Crystal & Space group & System & Method & Remark & Result \\
\hline
HfZrO4 (HZO) & Pc & F_O–Si_Hf pair, polar orthorhombic phase, Hf and Zr in alternate (001) planes, charge 0, spin 1/2, on the O site with 2 Hf and 1 Zr at a mean 2.11 Å, about C1 symmetry, nucleus: O with 1 Si at 1.70 Å and 2 Zr at 2.11 to 2.26 Å, 1.7 Å from the atom with the most spin & r²SCAN on HSE06 geometries & this charge is never the stable one; in a test radical the isotropic part was over 25% off the all-electron value & isotropic ¹⁷O hyperfine coupling a -41.8 MHz; axial ¹⁷O hyperfine coupling b (A∥ = a + 2b) -5.87 MHz \\
4H-silicon carbide & - & Ti_Si–v_Si pair, most stable geometry for each charge state & DD-r²SCAN & not checked against measurements & relaxation volume (charge -2, Fermi level at the valence band top) 8.1 Å³; relaxation volume (charge -2, Fermi level at the conduction band bottom) 7.1 Å³; slope of the formation energy with tensile biaxial strain in the (001) plane (charge -2, Fermi level at the valence band top) -201 meV/%; slope of the formation energy with tensile strain under uniaxial stress along [100] (charge -2, Fermi level at the valence band top, minimum over orientations) -97 meV/%; slope of the formation energy with tensile strain under uniaxial stress along [100] (charge -2, Fermi level at the valence band top, maximum over orientations) -72 meV/% \\
WCl5/Si(110):H, with each top-layer Si bonded to a single H & - & molecular adsorbate, areal density 0.80 nm⁻² & HSE06-D3//r²SCAN+rVV10 & not checked against measurements & adsorption energy (negative if bound) -0.67 eV \\
a-SiO2 surface, OH coverage 4.1 nm⁻² & - & reaction O-H* + O-GeI3* → (O)2GeI2* + HI (later ligand exchange; following O-H* + GeI4 → O-GeI3* + HI; the grafted Ge is bonded to one O of the surface), 1.45 nm² surface cell & transition-state theory on rev-vdW-DF2//r²SCAN+rVV10 & r2SCAN+rVV10 missed its lab check on barriers; one patch of a glass that a learned potential made & log10 of the rate constant of crossing the barrier in s⁻¹ (100 °C) -6.9; log10 of the rate constant of crossing the barrier in s⁻¹ (200 °C) -2.9; log10 of the rate constant of crossing the barrier in s⁻¹ (300 °C) -0.3; log10 of the rate constant of crossing the barrier in s⁻¹ (400 °C) 1.5 \\
adsorbate-free Al(111) & - & N atom (bonded to 2 C and Hf; one of 2 alike) of intact adsorbed Hf(NEtMe)4, θ = 0.69 nm⁻² & r²SCAN ΔSCF on r²SCAN+rVV10 geometries & its lab check passed, but had no case like this; the hole is probably overscreened in this small cell & core-level N 1s binding energy (from the Fermi level, calibrated to one measured line) 398.60 eV \\
reaction TiCpCl3(g) + 7/6 Si3H8(g) → TiSi2(s) + 3/2 SiCl2(g) + 5/2 C2H4(g) + 13/6 H2(g) & - & - & ωB97M-V with measured sublimation enthalpies and rev-vdW-DF2's formation energy of the solid & this method missed its lab check & reaction enthalpy at 298 K 1.29 eV \\
Ru (ruthenium) & P63/mmc & ordered alloy with Zr substituting for 1 of 16 Ru atoms, neutral Ru15Zr supercell, space group P-6m2, uniaxial tension along [0001], all other stress components relaxed & r2SCAN & run without spin, though a magnetic state lies lower at the highest stress & true tensile stress (at 1% tensile strain) 4.86 GPa; true tensile stress (at 2.5% tensile strain) 11.6 GPa; true tensile stress (at 5% tensile strain) 21.3 GPa; true tensile stress (at 7.5% tensile strain) 28.7 GPa; true tensile stress (at 8.8% tensile strain) 31.2 GPa; true tensile stress (at 10% tensile strain) 32.9 GPa \\
GaN (gallium nitride) & - & F_N–Sc_Ga pair, net magnetization 0 μB (q = +2), 1 μB (q = +1) & HISS & one charge is never the lowest (negative U) & mass-weighted displacement ΔQ between the charge states (+2/+1) 3.96 amu^½ Å; largest displacement of an atom between the charge states (+2/+1) 0.73 Å \\
CH3O on Mo(321) at an initial Cp coverage of 2.4 nm⁻² & - & surface cell area 1.67 nm² & r²SCAN+rVV10//rev-vdW-DF2 & the same calculation in rev-vdW-DF2 missed its lab check on clean surfaces; the layer has a lower arrangement that the search missed; the clean surface's cell may differ in width & change in adsorption energy from the clean surface (positive if weaker) 0.38 eV \\
AlN (aluminum nitride) & - & Ca_Al–Zn_Al pair, charge -1, spin 1/2, about Cs symmetry, nucleus: N with 4 Al at 1.86 to 1.91 Å, 2.79 Å from the atom with the most spin, mean of 2 alike & r²SCAN on HSE06 geometries & - & net spin on the atom (in its Voronoi cell) 0.041 electrons \\
reaction Rh(EtCp)(chd)* + O* → Rh(cyclo[CH2CHCHCHCHCH])(EtCp)* + OH* on Rh(211) precovered with 7.9 O per nm² & - & 1.78 nm² cell, chd: 1,3-cyclohexadiene & RPBE//rev-vdW-DF2 & the surface itself rearranges; the layer rearranges into a higher form than its reference, and a lower one may exist; the barrier may be too low, as DFT didn't follow the whole path; the clean surface's cell may differ in width & energy of the transition state less that on the clean surface, both relative to the gas 2.33 eV \\
hydroxylated m-HfO2 (-111) with 2.3/nm² terminal OH and 2.3/nm² bridging OH, subsequently modified by replacing OH with F (3.1/nm²) & - & recoil ejection of HfF from the surface, HfF with its shared ligands kicked outward normal to the surface, its Hf bonded to 6 surface O atoms and its F atoms making 1 bonds to surface Hf, Hf 2.66 Å under the uppermost atom, 1.31 nm², 0 K & r²SCAN molecular dynamics & not checked against measurements; may be off, as the trajectory didn't conserve energy well & outward kinetic energy left to the HfFO2 once it has escaped (estimated after a recoil of 22.49 eV) 1.66 eV \\
atomic B on the W(100) surface & - & 1.2 B atoms/nm², most stable site & rev-vdW-DF2 & - & largest displacement of a host atom 0.37 Å; strain energy of the host lattice 0.62 eV \\
WZ Zn0.67Mg0.33O(0001) between (0001)-oriented hafnium plates with no voltage across them & - & 8 cation planes thick, ordered alloy with zigzag chains of the rarer cation, hcp Hf strained to fit the film, single domain, at the interface that the polarization points away from & r²SCAN+rVV10 & not checked against measurements; an interface reacted & areal density of contacts from the film's Mg to the electrode's Hf 11.0 per nm²; shortest length of contacts from the film's Mg to the electrode's Hf 3.06 Å; mean length of contacts from the film's Mg to the electrode's Hf 3.15 Å \\
clean In2O3(111) (bixbyite, space group Ia-3) & - & N atom (bonded to 2 C and Hf; one of 2 alike) of intact adsorbed Hf(NEtMe)4, θ = 0.56 nm⁻² & r²SCAN on r²SCAN+rVV10 geometries & - & Bader charge of N (ground state) -1.27 e; Bader charge of N (with the core hole, counting its charge) -1.19 e; adsorbate's gain of Bader electrons with the core hole (which overstates the charge transfer) 0.19; range of the initial-state N 1s shifts over the like atoms (highest less lowest) 0.17 eV \\
non-crystalline In–Ga–Zn oxide with [In]:[Ga]:[Zn] = 1:1:4 & - & O vacancy (charge +2) & r2SCAN & not checked against measurements; a learned potential made the glass; without the cell's charged background, about 0.2 eV higher per unit of positive charge; with the core hole its sign may differ; some sites include a lasting rearrangement of the glass & initial-state O 1s binding-energy shift (averaged over the O within 4 Å of the defect, relative to the same atoms without it, mean over 24 sites) 0.19 eV; initial-state O 1s binding-energy shift (averaged over the O within 4 Å of the defect, relative to the same atoms without it, lowest of 24 sites) -0.12 eV; initial-state O 1s binding-energy shift (averaged over the O within 4 Å of the defect, relative to the same atoms without it, highest of 24 sites) 0.45 eV \\